{"formula": "third transition state in the aqueous cleavage of the Ga-O bond of Ga(OH)2(H2O)-OSi(OH)3 (a cluster model of a silicate of Ga) by H2O2 (keeping its O-O bond)", "case": "3 further explicit waters, etchant at 1 mol/L, a path on which the metal first binds the new group; at this point: 2 H transfers", "xc": "B3LYP-D4/C-PCM", "r(Ga–O_leaving) [Å]": 1.934, "magnitude of the imaginary vibrational frequency [1/cm]": 560}